Computed values

ZrTa2B6 (P6/mmm), temperature: 1600 | PET-MAD | max(αa, αb, αc) − min(αa, αb, αc) for 300–1600 K (MD, universal ML potential) 0.1 ×10⁻⁶ K⁻¹